First-principles data

Ga2 S1 Se1, 2D form by PBE+D3(BJ) -> ΔE_f -0.57 eV/atom
rhombohedral C2 Nb1 Ta1 V1 (#160) by PBE -> ΔE_f -0.55 eV/atom